Calculated properties

1. NbRu2Pt (No. 123): r2SCAN meta-GGA average DOS within approximately ±0.2 eV of the Fermi level 0.729 states/eV per atom, mean Fermi speed 4.828 10⁵ m/s
2. KNaMnH6 (F-43m): N12-SX calculated band gap 4.11 eV
3. CaLaLiIn (No. 129): DFT (PBEsol) volume per atom 28.3 A^3/atom
4. CuBiTe3 (No. 36): vdW-DF3-opt2 enthalpy of formation -0.04 eV/atom
5. Ru3GaGe2 (P63/mmc): PET-OMAD-S (machine-learned potential) max. Γ phonon freq. (computed cell) 338.4 cm^-1, energy per atom referenced to the P6/mmm-ordered phase with 60% unlike pairs 72.31 meV per atom
6. In2Al2NAs3 (No. 25): PET-OMat-S (machine-learned potential) volume per atom 22.3 A^3/atom
7. C6H10N4O (No. 2): DD-RSH-CAM calculated band gap 7.52 eV
8. Ni5AgIn9 (No. 157), -1% (0001) biaxial strain: r2SCAN meta-GGA average DOS within approximately ±0.4 eV of the Fermi level 0.279 states/eV per atom, mean in-plane stress (negative in compression) -2.140 GPa
9. NaAcPb2S4 (No. 67): BEEF-vdW (remark: doubtful: it includes the strain energy of another functional's geometry) relative energy vs. I4/mmm ordering 19.53 meV per atom
10. HgN2 (No. 12), at 0.5 GPa: HSE06 hybrid DFT calculated band gap 0.41 eV
11. FeI3 (No. 148), at the lattice parameters of RuI3: rVV10 magnetic moment per atom 1.07 μB per atom
12. NbCo6Si5 (No. 65), at 6 GPa: DFT (PBEsol) volume per atom 10.8 A^3/atom
13. Zn5CdGeO8 (No. 71): r2SCAN meta-GGA enthalpy of formation -1.56 eV/atom
14. AuGa (No. 11): HSE06 hybrid DFT calculated band gap 0.00 eV [measured: AuGa (B31, Pnma): band gap 0 eV (a metal, no gap)]
15. CrTi5ZrN7 (No. 160): r2SCAN meta-GGA magnetic moment per atom 0.16 μB per atom
16. CaMgSi2P4 (No. 82): PET-MAD-S 1.6+D3(BJ) (machine-learned potential) elastic stiffness c11 151.8 GPa, elastic stiffness c12 54.42 GPa, elastic stiffness c13 51.44 GPa, elastic stiffness c33 47.41 GPa, elastic stiffness c44 37.32 GPa
17. Zr4NiPt3Ge4 (No. 6): PET-OMAD-S (machine-learned potential) volume per atom 16.4 A^3/atom
18. NbMoCo4 (No. 216): MACE-MPA-0 (machine-learned potential) lowest ω_opt(Γ) (< 0 if imaginary) 43.00 cm^-1
19. C6H8N8O8 (No. 12), at 3 GPa: r²SCAN+D3(BJ) average electron effective mass 1.36 m_e
20. hexagonal Y2O3 (No. 164), uniaxially strained by -2.4% along [1-100]: HSE06+BSE index of refraction n at a wavelength of 589 nm accounting for electron-hole attraction 2.162 [measured: unstrained Y2O3 (Ia-3): refractive index 1.86 (at 4000 nm)]
21. ZrS (No. 194): DFT-LDA calculated band gap 0.00 eV [measured: ZrS (NaCl type, Fm-3m): band gap 0 eV (a metal, no gap)]
22. La4Os4AlGa (C2): PET-OMat-S (machine-learned potential) enthalpy of formation -0.28 eV/atom
23. LaAuCu2 (No. 38): r²SCAN+D4 average DOS within approximately ±0.2 eV of the Fermi level 0.475 states/eV per atom
24. CaCrMoO6 (No. 8): DFT (PBEsol) average DOS within approximately ±0.2 eV of the Fermi level 0.403 states/eV per atom, spin polarization P close to the Fermi level 96.02 %, highest spin moment of any atom 1.375 μ_B